First-principles data

r2SCAN+rVV10 shifted to the HSE06 gap gives PdCs₂I₂Cl₄ (I4/mmm, No. 139) an index of refraction at 589 nm of 2.46. r2SCAN+rVV10 shifted to the HSE06 gap gives Cr₂SeSCl₂ (Pmm2, No. 25) an index of refraction at 589 nm of 2.63. r2SCAN+U shifted to the HSE06 gap gives Cr₂YCaO₈ (F222, No. 22) an index of refraction at 589 nm of 0.92. r2SCAN shifted to the HSE06 gap gives Mg2MnTcN4 (P2) an index of refraction along a at a wavelength of 589 nm of 3.34, a n (E ∥ b, λ = 589 nm) of 3.68 and a refractive index at 589 nm normal to the ab plane of 3.20. r2SCAN+rVV10 shifted to the HSE06 gap predicts that Np₂CeK₃Se₆ (C2/m, No. 12) has a refractive index at 589 nm normal to the ab plane of 2.27, a n (E ∥ b, λ = 589 nm) of 2.59 and an index of refraction along a at a wavelength of 589 nm of 3.02. r2SCAN+U+rVV10 shifted to the HSE06 gap gives V₂NaRb₃Cl₉ (C2/m, No. 12) a real part of the refractive index at 589 nm with the electric field 41° off the a axis of 1.57, a principal index of refraction at λ = 589 nm with vibration direction 41° from c of 1.83 and a n (E ∥ b, λ = 589 nm) of 1.84. r2SCAN shifted to the HSE06 gap gives Na2CuAs (Cmcm) an index of refraction at 589 nm of 2.97. r2SCAN+rVV10 shifted to the HSE06 gap predicts that PaSr₄N₄ (C2/m, No. 12) has a principal refractive index at 589 nm (5° from b) of 2.93, a real part of the refractive index at 589 nm with the electric field 13° off the a axis of 3.08 and a principal index of refraction at λ = 589 nm with vibration direction 43° from c of 3.25. r2SCAN+U shifted to the HSE06 gap gives TaTi₅O₁₂ (C2/m, No. 12) an index of refraction at 589 nm of 2.05. r2SCAN shifted to the HSE06 gap gives BaSbS₂F (P4/nmm, No. 129) an index of refraction at 589 nm of 2.29. r2SCAN+rVV10 shifted to the HSE06 gap gives BiNaKCl₆ (P312, No. 149) an ordinary refractive index at 589 nm of 2.06 and a real part of the refractive index for E ∥ c at 589 nm of 1.70. r2SCAN+U shifted to the HSE06 gap predicts that CdCoTeO6 (P-31c) has an ordinary refractive index at 589 nm of 2.57 and a real part of the refractive index for E ∥ c at 589 nm of 2.26.